{"formula": "molybdenum dinitride (MoN2)", "sg": "P63/mmc", "xc": "r2SCAN", "basal-plane hole effective mass [m_0]": 0.53, "hole eff. mass (c direction) [m_0]": 0.47}
{"formula": "In3VO7", "sg": "Cmcm", "xc": "r2SCAN", "hole effective mass along [100] [m_0]": 1.2, "hole eff. mass (c direction) [m_0]": 2.1, "b-axis hole effective mass [m_0]": 2.9}
{"formula": "Rb3PuBr7", "sg": "Cm", "xc": "r²SCAN+rVV10", "effective hole mass m_h parallel to [101] [m_0]": 7.0}
{"formula": "manganese hydrazinium sulfate (Mn(N2H5)2(SO4)2)", "sg": "P-1", "xc": "r²SCAN+U+rVV10", "hole eff. mass (13° from [101]) [m_0]": 6.9, "hole mass 18° off the (010) normal [m_0]": 14}
{"formula": "SrMn(SO4)2", "sg": "R-3", "xc": "r²SCAN+U", "basal-plane hole effective mass [m_0]": 3.0, "hole eff. mass (c direction) [m_0]": 26}
{"formula": "Cu2InF6", "sg": "Pnnm", "xc": "r2SCAN", "hole eff. mass (c direction) [m_0]": 5.6, "hole effective mass along [100] [m_0]": 16, "b-axis hole effective mass [m_0]": 47}
{"formula": "Na2LaPuS4", "sg": "P2/m", "xc": "r2SCAN", "b-axis hole effective mass [m_0]": 1.5, "hole eff. mass (c direction) [m_0]": 6.6}
{"formula": "C6H8K2O8", "sg": "P21/c", "xc": "r²SCAN+rVV10", "b-axis hole effective mass [m_0]": 3.4, "hole effective mass at 3° from the c axis [m_0]": 4.3, "hole effective mass at 3° from the normal to the bc plane [m_0]": 44}